PBE0 run on K8Li8Pb7MnF48 [P312] finished: calculated band gap = 6.48 eV
r2SCANh run on BiInO4 [P2/c, No. 13] finished: calculated band gap = 1.07 eV
HSEsol run on Ca7Sc16VSe32 [C2/m, No. 12] finished: calculated band gap = 1.40 eV
DD-r2SCANH with spin-orbit coupling run on AgCd2AlTe4 [I-42m, No. 121] finished: calculated band gap = 1.90 eV
r2SCANh run on SrHg7Zn8S16 [P1, No. 1] finished: calculated band gap = 1.56 eV
HSE06 hybrid DFT run on Cs3Ag2F6 [C2/c, No. 15] finished: calculated band gap = 2.32 eV
r2SCAN+rVV10 run on InSbTe3 [R-3m, No. 166] finished: calculated band gap = 0.00 eV
r2SCANh run on Pb16Ti15WO48 [Fm-3m, No. 225] finished: calculated band gap = 0.00 eV